Calculated properties

Crystal & Symmetry & System & Theory & Remark & Result \\
\hline
rhombohedral Fe$_5$Co$_3$ & No. 166 & ruthenium on the iron site (Ru$_{\mathrm{Fe}}$) (next to 5 Co and 3 Fe), site fraction 1/20 & GAM & doubtful: it includes the strain energy of another functional's geometry & substitution energy 0.5 eV \\
Mn2AlSi & - & (100) film, about 8 Å thick (on the ordered crystal's own axes), with In for the outermost Al & DFT (LDA) & - & density of states N(E) averaged over approximately E$_F$ ± 0.2 eV 0.819 states/eV per atom; electron spin polarization in an energy window around E$_F$ -10.44 %; maximum site-projected spin moment 2.438 Bohr magnetons \\
hexagonal Ca$_3$Pt$_2$In$_3$(10$\bar{1}$0) surface & No. 189 & 19.1-Å-thick slab & optB88-vdW & - & WF 3.1 eV \\
monoclinic Zr$_6$MoWN$_{12}$ & No. 8 & - & hybrid DFT (HSE06) & - & W–neighbour distance averaged over the 4 closest atoms 1.853 Å; Mo–neighbour distance averaged over the 4 closest atoms 1.841 Å \\
tetragonal BaCaFe$_2$O$_6$ & No. 123 & - & DFT-PBEsol & - & density of states N(E) averaged over approximately E$_F$ ± 0.4 eV 0.247 states/eV per atom; electron spin polarization in an energy window around E$_F$ -33.77 %; maximum site-projected spin moment 2.668 Bohr magnetons \\
tetragonal SiS2 & I-42d & Ga substituting for Si, 1 in 8 & DD-r²SCANH & doubtful & total spin moment m$_s$ of the cell 1 Bohr magnetons \\
monoclinic SnGe$_4$C & No. 8 & - & hybrid DFT (HSE06) & - & density of states N(E) averaged over approximately E$_F$ ± 0.4 eV 0.082 states/eV per atom \\
tetragonal SrCaGe & No. 129 & - & DFT (r2SCAN) & doubtful & Poisson's ratio from the Hill-averaged bulk and shear moduli 0.240 \\
Zr2TaRh & P4/mmm & (110) surface, 4.6 Å film & vdW-DF3-opt2 & - & WF 4.0 eV \\
Sn2HgBi2 & P4/mbm & - & hybrid DFT (HSE06) & doubtful: it includes the strain energy of another functional's geometry & E$_{form}$ 0.1 eV per atom \\
Sb6Se4S2Te3 & P-1 & - & HSE06+D3 & - & computed E$_{gap}$ 1.2 eV \\
cubic Fr$_2$AgF$_6$ & No. 225 & neutral silver-site vacancy (V$_{\mathrm{Ag}}$), 36-site supercell & DFT (r2SCAN) & doubtful: the average over energy may be far from the value at the Fermi level itself, and can even change the other way & density of states N(E) averaged over approximately E$_F$ ± 0.4 eV 1.530 states/eV per atom \\
monoclinic KCr$_3$S$_5$ & No. 12 & - & r²SCAN+rVV10 & not the ground state & computed max. energy gap near E$_F$ 0.897 eV; computed highest occupied to lowest unoccupied eigenvalue gap 0.897 eV \\
Bi2Ge3O9 & P63/m & C substituting for O (next to 1 Ge), 1 in 18 & DFT-PBEsol & - & total spin moment m$_s$ of the cell 2 Bohr magnetons; maximum site-projected spin moment 0.970 Bohr magnetons \\
orthorhombic Ti$_2$CoNiSi$_2$(010) surface & No. 26 & 20.7-Å-thick slab & DFT-PBEsol & - & WF 3.8 eV \\
tetragonal FeRhAl$_2$ & No. 123 & - & optB88-vdW & - & total magnetic moment per atom 0.1 μ_B/atom \\
rhombohedral PbSnO$_3$ (lead metastannate) & No. 161 & - & hybrid DFT (HSE06) & - & B$_0$ 130 GPa \\
monoclinic Sr$_4$Cu$_4$Si$_7$Ge & No. 8 & - & PET-MAD-S 1.6 (machine-learned potential) & - & B$_0$ 70 GPa \\
hexagonal FeCo$_5$(10$\bar{1}$0) surface & No. 189 & 14.8-Å-thick slab & DFT (LDA) & - & density of states N(E) averaged over approximately E$_F$ ± 0.2 eV 1.139 states/eV per atom; electron spin polarization in an energy window around E$_F$ -43.45 %; maximum site-projected spin moment 2.468 Bohr magnetons \\
monoclinic In$_8$Se$_5$S$_3$ & No. 8 & - & MACE-MPA-0+D3(BJ) (machine-learned potential) & - & V/N 29 Å3/atom \\
tetragonal ZrTi$_2$Fe$_3$(110) surface & No. 123 & 8.4-Å-thick slab & DFT (LDA) & doubtful: it includes the strain energy of another functional's geometry & surface formation energy 2.6 J/m^2 \\
tetragonal Sr$_2$Pd$_4$GeBi$_3$ & No. 115 & neutral palladium-on-bismuth antisite (Pd$_{\mathrm{Bi}}$) (4-fold site), 30-site supercell & SCAN & - & density of states N(E) averaged over approximately E$_F$ ± 0.4 eV 0.501 states/eV per atom \\
monoclinic K$_2$HOBr & No. 11 & - & DFT-PBEsol & - & E$_{form}$ -1.6 eV per atom \\
orthorhombic BaAl$_2$S$_4$ (barium thioaluminate) & No. 66 & - & vdW-DF2 & - & E$_{form}$ -1.9 eV per atom \\